Compound	Symmetry	Method	Volume [Å³/atom]
Pt11Al5	P2/m, monoclinic	r²SCAN	14.6